Computed values

Sr2EuCu2GaO7 (space group Ima2), at T = 300 K by DFT-r2SCAN => median free path of the heat carriers 16 nm, v_median of heat-carrying phonons 2.7 km s⁻¹, median lifetime of heat-carrying phonons 6.6 ps
triclinic tungsten(VI) oxide (space group P-1) by DFT-r2SCAN => peak center of the strongest Raman line 796 1/cm, percentage of the total Raman spectral area in the strongest line 26, Raman scattering efficiency S of the strongest mode 4400 ×10⁻⁹ per cm per sr, Raman efficiency (total) 17000 ×10⁻⁹ per cm per sr, ⟨ε∞⟩ 5.30; vs measured: WO3 (P21/c): electronic permittivity 5 (300 K)
Sr2CuO2Br2 (space group I4/mmm) by r2SCAN+rVV10 => enthalpy of formation -2.23 eV/atom
Ca2PdPt2 (space group Immm) by DFT-r2SCAN => phonon cutoff energy 30 meV
NbSb3O8 (space group Pc), at T = 600 K by DFT-r2SCAN => 50% quantile of the κL-weighted phonon frequency distribution for a 100 nm grain size 68 1/cm, 90% quantile of the κL-weighted phonon frequency distribution for a 100 nm grain size 329 1/cm
SrPt3P (space group P4/nmm) by DFT-r2SCAN (remark: In frozen waves, with the same functional and other k-points, the mode nearest to the one at 10 cm⁻¹ lies at 11i, so that frequency is doubtful) => pressure shift rate of the highest-frequency vibrational mode 5.0 cm-1/GPa, mode Grüneisen parameter γ of the highest optical phonon 1.62, minimum mode Grüneisen parameter γ_min (ω ≥ 50 cm-1) -0.5, bulk modulus 140 GPa
barium cuprate (BaCuO2) (space group Cmcm) by DFT-r2SCAN => Ba phonon band center 94 1/cm, Cu phonon band center 220 1/cm, O phonon band center 347 1/cm
ErB2C2 (space group P4/mbm), free carriers (electrons) by DFT-HSE06 => thermoelectric power (TEP) at 600 K with doping of 1e+18 per cubic centimetre -9 μV K⁻¹, thermoelectric power (TEP) at 600 K with doping of 1e+19 per cubic centimetre -9 μV K⁻¹, thermoelectric power (TEP) at 600 K with doping of 1e+20 per cubic centimetre -9 μV K⁻¹, thermoelectric power (TEP) at 600 K with doping of 1e+21 per cubic centimetre -8 μV K⁻¹
MgCd4O5 (space group I-4) by HSE06 with spin–orbit coupling => intrinsic σ/τ at 900 K 0.00049 ×10¹⁸ per Ω m s
Sr3In4Pb (space group Cmcm), valence-band holes by r2SCAN with spin–orbit coupling (remark: The undoped crystal's own electrons and holes change the coefficient by 10 μV/K or more up to 10²⁰ per cm³ at 300 K, up to 10²¹ at 600 K and up to 10²¹ at 900 K, and the second set's often at heavier doping and lower temperature too. Those values hang on the overlap, and on giving electrons and holes the same relaxation time. r2SCAN can close a real gap. HSE06 gives these bands no gap) => peak thermoelectric power factor per relaxation time at 300 K 1.2 ×10¹⁰ W/(m K² s), peak thermoelectric power factor per relaxation time at 600 K 2.7 ×10¹⁰ W/(m K² s), peak thermoelectric power factor per relaxation time at 900 K 3.8 ×10¹⁰ W/(m K² s)
iron diarsenide (FeAs2) (space group Pnnm), free carriers (electrons) by r2SCAN with spin–orbit coupling (remark: The undoped crystal's own electrons and holes change the coefficient by 10 μV/K or more up to 10¹⁹ per cm³ at 600 K and up to 10²⁰ at 900 K, and the second set's often at heavier doping and lower temperature too. Those values hang on the gap, and on giving electrons and holes the same relaxation time. r2SCAN usually makes a gap too narrow. HSE06 gives these bands a gap of 1.29 eV) => thermoelectric power (TEP) at 900 K with doping of 1e+18 per cubic centimetre -109 μV K⁻¹, thermoelectric power (TEP) at 900 K with doping of 1e+19 per cubic centimetre -137 μV K⁻¹, thermoelectric power (TEP) at 900 K with doping of 1e+20 per cubic centimetre -279 μV K⁻¹, thermoelectric power (TEP) at 900 K with doping of 1e+21 per cubic centimetre -194 μV K⁻¹
Mg3Ta2O8 (space group C2/c) by DFT-r2SCAN => vib. free energy (50 K) 73 meV atom⁻¹, vib. free energy (100 K) 71 meV atom⁻¹, vib. free energy (200 K) 63 meV atom⁻¹, vib. free energy (298 K) 48 meV atom⁻¹, vib. free energy (600 K) -33 meV atom⁻¹, vib. free energy (1000 K) -195 meV atom⁻¹